Calculated properties

Task: estimate the r2SCAN+rVV10 result for 5-atom Re cluster on the W(110) surface (lowest heaped or upright form) (remark: the program warned about an electronic state).
Answer: shortest Re-Re distance within the cluster 2.46 Å, shortest distance to a surface W atom 2.53 Å, net Bader charge on the cluster -1.00 e, net Hirshfeld spin moment on the cluster 0.0 μB and adhesion energy against the free cluster frozen in this shape (positive if bound) 18.56 eV